formula & space group & case & theory & remark & result \\
\hline
(110)-oriented KVCl$_6$ surface & F$\bar{4}$3m & d$_{slab}$ = 6.8 Å & HISS & - & conduction band minimum below the vacuum level 6.0 eV \\
MgZr$_3$Pt$_2$PdAl$_2$ & Amm2 & - & r2SCAN+SOC & - & average DOS within approximately ±0.2 eV of the Fermi level 0.502 states/eV per atom \\
SrRhGa$_3$ & I4mm & neutral V$_{\mathrm{Ga}}$ center (5-fold site), relative to the pure elements, supercell of 25 atoms & rMS-RPBEl & doubtful: it includes the strain energy of another functional's geometry & formation enthalpy 1.5 eV \\
Fe$_6$Co$_6$NiPd & Amm2 & - & r²SCAN & doubtful: it includes the strain energy of another functional's geometry & energy of mixing ΔE$_{mix}$ (reference states: Fe$_3$Co$_3$Pd and Fe$_3$Co$_3$Ni, both in space group I4mm) 15.96 meV atom⁻¹ \\
In$_7$P$_3$As$_4$ & Imm2 & neutral As$_{\mathrm{i}}$ center, relative to the pure elements, supercell of 28 atoms & r²SCAN & - & formation enthalpy 2.9 eV \\
In$_5$Ga$_2$P$_5$As$_2$ & Cm & Sn$_{\mathrm{Ga}}$ center (next to 4 P), 1 out of 6 & r²SCAN & - & theoretical HOMO-LUMO gap 0.000 eV; theoretical largest energy gap near the Fermi level 0.234 eV \\
(100)-oriented Mg$_2$HgZn$_2$Te$_5$ surface & Imm2 & d$_{slab}$ = 4.4 Å & SOGGA & doubtful: it includes the strain energy of another functional's geometry & specific surface energy 0.3 J/m2 \\
(010)-oriented Sr$_2$CuGe$_2$ surface & C2/m & d$_{slab}$ = 8.7 Å & vdW-DF3-opt2 & - & average DOS within approximately ±0.2 eV of the Fermi level 0.609 states/eV per atom \\
Au$_4$Ag$_3$ & Immm & - & r²SCAN & - & mean atomic volume 17 Å³/atom \\
(0001)-oriented MoPt$_3$Pd$_3$ surface & P6$_3$/m & d$_{slab}$ = 9.0 Å & r2SCAN+rVV10 & - & electron work function 5.3 eV \\
ZrNbRuC & P$\bar{6}$m2 & W$_{\mathrm{Nb}}$ center, 1 out of 8 & r2SCAN+SOC & - & average DOS within approximately ±0.4 eV of the Fermi level 0.598 states/eV per atom \\
UB12 & Fm-3m & (001) surface, 11.1 Å film & PBEsol & - & specific surface energy 4.2 J/m2 \\
yuanjiangite (AuSn) & - & Mo$_{\mathrm{Au}}$ center, 1 out of 16 & r²SCAN & - & a-axis length 4.327 Å; unit-cell parameter c 5.629 Å; average nearest-neighbor distance at the 8-coordinate dopant site 2.792 Å; volume change per atom -0.827 % \\
Mn$_2$Fe & C2/c & - & MEAM (force field) & - & minimum optical phonon frequency ω$_{min}$ at the Γ point (imaginary modes negative) 117.1 cm^-1 \\
NaLiTiTeO$_6$ & R3 & - & HSE06 & - & energy of mixing ΔE$_{mix}$ (reference states: Na$_2$TiTeO$_6$ and Li$_2$TiTeO$_6$, both in space group R3) 0.644 meV atom⁻¹ \\
Hf$_4$GaAlN$_2$ & Amm2 & - & PBEsol & - & theoretical bandgap energy 0.0 eV \\